Formula; Symmetry; System; Theory; Remark; Result
CrPbF6; R-3m; -; r2SCAN+rVV10; -; net spin moment 0.25 Bohr magnetons per atom
Bi2CaHg2Na2; R-3m; -; TM; -; DOS near EF (about ±0.2 eV) 0.359 states/eV per atom
LiYBaSSe2; Cmcm; -; AM05; -; me* 0.44 m_e
Rh5Y2P2; P4/mmm; -; WC; doubtful; DOS near EF (about ±0.2 eV) 0.475 states/eV per atom
Rh2TiB4; Immm; -; PBEsol; doubtful; DOS near EF (about ±0.2 eV) 0.348 states/eV per atom
Al6AgNi2Co6; Fmmm; -; PBEsol+DMFT; -; calculated band-gap energy 0.00 eV
PbMn3; P4mm; -; PBEsol; -; formation enthalpy 0.45 eV per atom
MgLa2FeO6; C2/m; at 4 GPa; HSE06; -; net spin moment 0.20 Bohr magnetons per atom
SnInO3; P-31m; -; r²SCAN; -; "harmonic mean of the directional hole effective masses 0.833 m_e; Hill shear modulus 31.19 GPa; modulus of elasticity (Hill average) 84.07 GPa; elastic constant C11 173.2 GPa; elastic constant C12 71.92 GPa"
Pb3S2Te; P-3m1; P3m1 order with 33% unlike pairs; LDA; doubtful: it includes the strain energy of another functional's geometry; total energy with respect to the P-3m1 configuration with 33% unlike-atom pairs -0.011 meV per atom
Ti5Mo6Cu; Immm; -; HSE06; -; volume 15.2 Å³/atom
MgBe2BaB2O6F2; P-3; -; PET-OMat-S (machine-learned potential); -; bulk modulus 100 GPa
MoHfS2Te2; P3m1; -; MS-PBEl; doubtful: it includes the strain energy of another functional's geometry; formation enthalpy -0.66 eV per atom
CdZn5SSe5; P3m1; -; r²SCAN; -; volume 23.2 Å³/atom
SNF3; Pnma; under 6 GPa pressure; HSE06+D3; -; calculated minimum direct energy gap 6.455 eV
Ga3PBi2; P4/mmm; -; LDA; doubtful: it includes the strain energy of another functional's geometry; formation enthalpy 0.14 eV per atom